With GGA-PBE, we obtain for B1 ScN (001) (film 4.5 angstroms in thickness) an electron affinity of 2.58 eV. Calculations on the (10-10) surface of wurtzite AlN [P63mc] (16.2 Å film) with HSE06@PBE yield an electron affinity of 2.49 eV. When AlN (wurtzite, P63mc) is measured, the electron affinity is 1.9 eV (298 K). With r²SCAN, we obtain for KO3Br (11-20) [R3m] (film 14.8 angstroms in thickness) an electron affinity of 2.25 eV. With PBE+D3(BJ), we obtain for a two-dimensional crystal of Bi2Te3 [R-3m] (1L nanosheet) an electron affinity of 4.31 eV. Experimentally, Bi2Te3 (R-3m) has an electron affinity of 5.2 eV. With PBE+D3(BJ), we obtain for a sheet of Al2InGaTeSe3 [Cm] (4 layers) (remark: doubtful) an electron affinity of 4.60 eV. Calculations on the (110) surface of chalcopyrite CuGaSe2 [I-42d] (5.9 Å film) with GGA-PBEsol yield an electron affinity of 4.76 eV. In the lab, CuGaSe2 (I-42d) shows an electron affinity of 4 eV. With GGA-PBE, we obtain for GaInPSb (11-20) [P3m1] (film 6.3 angstroms in thickness) an electron affinity of 4.60 eV. With revTPSS, we obtain for SnPbSSe (11-20) [R3m] (film 6.3 angstroms in thickness) an electron affinity of 3.86 eV. With WC, we obtain for B3As2Sb (11-20) [P3m1] (film 3.5 angstroms in thickness) an electron affinity of 3.94 eV. With PBE+D3(BJ), we obtain for a two-dimensional crystal of MoSeTe [P-3m1] (layer count 2) an electron affinity of 3.51 eV. With GGA-PBEsol, we obtain for ordered Ga0.8Al0.2P (100) [Imm2] (film 5.8 angstroms in thickness) an electron affinity of 5.08 eV. With HSE06@PBE, we obtain for SiO2 (100) [Pna21] (film 5.1 angstroms in thickness) an electron affinity of 2.26 eV. Measurements on SiO2 (phase not stated) find an electron affinity of 0.9 eV.